1. KNaCd₂Sb₂ in #164, (11-20) slab, thickness t = 9.6 Å: PBEsol specific surface energy 0.33 J/m^2
2. Rh₂Pt in #139, (100) slab, thickness t = 6.8 Å: HSE06 (remark: doubtful: it includes the strain energy of another functional's geometry) specific surface energy 2.35 J/m^2
3. BeCd₃S₄ in #121, (100) slab, thickness t = 8.4 Å: LDA (remark: doubtful: it includes the strain energy of another functional's geometry) specific surface energy 1.38 J/m^2
4. MnFe₂CoPt₂ in #99, (110) slab, thickness t = 3.7 Å: MACE-MPA-0 (machine-learned potential) specific surface energy 1.98 J/m^2
5. Sc₂SbS in #160, (11-20) slab, thickness t = 3.7 Å: HSE06 (remark: doubtful: it includes the strain energy of another functional's geometry) specific surface energy 0.75 J/m^2
6. MnFe₂Ni in #187, (11-20) slab, thickness t = 3.7 Å: r2SCAN (remark: doubtful) specific surface energy 1.87 J/m^2
7. Mn2Rh3Si in Cmmm, (010) surface, 18.9 Å film: PBEsol specific surface energy 1.94 J/m^2
8. SrBiO₃ in #148, (11-20) slab, thickness t = 9.1 Å: r2SCAN+D3(BJ)-ATM specific surface energy 0.74 J/m^2